DFT results

Calculations on gaseous CHF3 (name: trifluoromethane) with PBE0-D3(BJ)//ωB97X-D3(BJ) yield a vertical ionization energy of 14.37 eV and an adiabatic ionization potential of 13.25 eV.

Calculations on gaseous Au(PMe3) (name: (trimethylphosphine)gold) with CCSD(T)//ωB97X-D3(BJ) (remark: not checked against measurements) yield a vertical ionization energy of 5.83 eV, an adiabatic ionization potential of 5.63 eV, an EA (adiabatic, anion made up of loosely associated fragments) of 1.34 eV and a VDE of the anionic complex of weakly interacting fragments of 2.55 eV.

With CCSD(T)//ωB97X-D3(BJ), we obtain for gaseous ZnMe2 (name: dimethylzinc) a vertical ionization energy of 9.48 eV.

With ωB97M-V//ωB97X-D3(BJ), we obtain for gaseous MoOCl(NEtMe) (name: chloro(ethylmethylamido)oxomolybdenum) (remark: not checked against measurements; a ground state's spin is unsure; spin-contaminated) a vertical ionization energy of 7.85 eV.

Calculations on gaseous VOF (name: fluorooxovanadium) with PBE0-D3(BJ)//ωB97X-D3(BJ) (remark: not checked against measurements) yield a vertical ionization energy of 9.51 eV, an adiabatic ionization potential of 8.85 eV, a vertical electron affinity (VEA) of 1.56 eV, an adiabatic EA of 1.65 eV and a vertical detachment energy of the anion of 1.75 eV.

Calculations on gaseous Pb(OH)3 (name: trihydroxolead) with B2GP-PLYP-D3(BJ)//ωB97X-D3(BJ) (remark: not checked against measurements) yield a vertical ionization energy of 9.47 eV, an adiabatic ionization potential of 8.71 eV, a vertical electron affinity (VEA) of 3.06 eV, an adiabatic EA of 3.73 eV and a vertical detachment energy of the anion of 4.13 eV.

With ωB97M-V//ωB97X-D3(BJ), we obtain for gaseous GaCl2(NMe3) (name: dichloro(trimethylamine)gallium) (remark: not checked against measurements) a vertical ionization energy of 7.59 eV, an adiabatic ionization potential of 6.31 eV, a vertical electron affinity (VEA) of 1.23 eV, an adiabatic EA of 2.30 eV and a vertical detachment energy of the anion of 3.24 eV.

With r²SCAN-D4//ωB97X-D3(BJ), we obtain for gaseous IrCl2 (name: iridium dichloride) (remark: not checked against measurements) a vertical ionization energy of 9.73 eV, an adiabatic ionization potential of 9.72 eV, a vertical electron affinity (VEA) of 2.78 eV, an adiabatic EA of 2.88 eV and a vertical detachment energy of the anion of 3.01 eV.

With ωB97M-V//ωB97X-D3(BJ), we obtain for gaseous Ga(NCO)3 (name: tris(isocyanato)gallium) (remark: not checked against measurements) a vertical ionization energy of 11.46 eV, an adiabatic ionization potential of 10.80 eV, a vertical electron affinity (VEA) of 0.25 eV, an adiabatic EA of 2.11 eV and a vertical detachment energy of the anion of 3.55 eV.

Calculations on gaseous SI2 (name: sulfur diiodide) with ωB97M-V//ωB97X-D3(BJ) (remark: not checked against measurements) yield a vertical ionization energy of 8.77 eV, a vertical electron affinity (VEA) of 1.26 eV, an adiabatic EA of 2.18 eV and a vertical detachment energy of the anion of 3.02 eV.

With B2GP-PLYP-D3(BJ)//ωB97X-D3(BJ), we obtain for gaseous ZnEt(nBu) (name: butyl(ethyl)zinc) a vertical ionization energy of 8.49 eV.

Calculations on gaseous HfCl(NH2)3 (name: triamidochlorohafnium) with CCSD(T)//ωB97X-D3(BJ) (remark: not checked against measurements) yield a vertical ionization energy of 9.70 eV and an adiabatic ionization potential of 8.83 eV.

With ωB97M-V//ωB97X-D3(BJ), we obtain for gaseous ZnMe(NSi2H6) (name: (disilylamido)(methyl)zinc) (remark: not checked against measurements) a vertical ionization energy of 9.25 eV, an adiabatic ionization potential of 8.72 eV, an adiabatic EA of 0.15 eV and a vertical detachment energy of the anion of 1.35 eV.

Calculations on gaseous SbH(NHMe)2 (name: hydridobis(methylamido)antimony) with B2GP-PLYP-D3(BJ)//ωB97X-D3(BJ) (remark: not checked against measurements) yield a vertical ionization energy of 8.16 eV and an adiabatic ionization potential of 7.70 eV.

With PBE0-D3(BJ)//ωB97X-D3(BJ), we obtain for gaseous Mo(CO)3(PF3) (name: tricarbonyl(trifluorophosphine)molybdenum) (remark: not checked against measurements) a vertical ionization energy of 8.52 eV, an adiabatic ionization potential of 8.15 eV, a vertical electron affinity (VEA) of 1.57 eV, an adiabatic EA of 1.87 eV and a vertical detachment energy of the anion of 2.10 eV.

Calculations on gaseous MoCp(NH2) (name: amido(cyclopentadienyl)molybdenum) with PBE0-D3(BJ)//ωB97X-D3(BJ) (remark: not checked against measurements) yield a vertical ionization energy of 6.08 eV, an adiabatic ionization potential of 5.91 eV, a vertical electron affinity (VEA) of 0.17 eV, an adiabatic EA of 0.26 eV and a vertical detachment energy of the anion of 0.28 eV.